Calculated properties

r2SCAN+rVV10 predicts that amorphous Al0.77La0.23Ox (remark: a learned potential made the glass) has a volumetric mass density of 4.068 g/cc, a Young's modulus of 117 GPa, an average cation coordination number of 5.02, a mean bond length of 2.029 Å and a formation energy E_f of -3.37 eV/atom.
r2SCAN+rVV10 predicts that amorphous InSnZnOx (In:Sn:Zn = 56:24:20) (remark: a learned potential made the glass) has a volumetric mass density of 6.652 g/cc, a Young's modulus of 115 GPa, an average cation coordination number of 5.47, a mean bond length of 2.113 Å and a formation energy E_f of -1.75 eV/atom.
DFT-r2SCAN predicts that amorphous Zn0.74Ge0.26O1.26 (remark: a learned potential made the glass) has a static dielectric constant of 11.1.
r2SCAN+rVV10 predicts that amorphous Zn0.41Mg0.3Ge0.19Sn0.1O1.29 (remark: a learned potential made the glass) has a volumetric mass density of 4.826 g/cc, a Young's modulus of 105 GPa, an average cation coordination number of 4.64, a mean bond length of 1.977 Å and a formation energy E_f of -2.01 eV/atom.